PBEsol on HSE06 geometries predicts that substitutional Sc on the In site in c-In₂O₃ (charge +1, spin 1/2, on the In site with 6 O at a mean 2.19 Å, about C1 symmetry, nucleus: Sc with 6 O at 2.06 to 2.21 Å, part of the defect, 2.19 Å from the atom with the most spin) (remark: not checked against measurements) has a quadrupole coupling eQVzz/h of ⁴⁵Sc of -19.0 MHz.